Computed values

| formula | space group | method | volume by a learned potential, on a structure that it relaxed and DFT didn't [Å³ per atom] | formation energy by a learned potential, on a structure that it relaxed and DFT didn't [eV per atom] | energy above rivals by a learned potential, on a structure that it relaxed and DFT didn't [meV per atom] |
|---|---|---|---|---|---|
| monoclinic Cs4Cu6PdHfF22 | C2/m, #12 | a learned potential, on a structure that the potential relaxed and DFT didn't | 16.38 | -2.443 | 3 |
| triclinic B13As3 | P1, #1 | a learned potential, on a structure that the potential relaxed and DFT didn't | 9.91 | -0.083 | 117 |